DFT results

With DFT (PBE), we obtain for Al1 Mg1 Mo4 (C2/m) ((001)-plane biaxial strain: +2.4%, cell clamped out of plane) an average DOS within approximately ±0.2 eV of the Fermi level of 0.758 states/eV per atom.
With rigid-ion Morse (force field), we obtain for Ca3 O5 Zn2 (R-3m) (remark: without LO-TO splitting) a highest optical phonon frequency at Γ of 667 1/cm.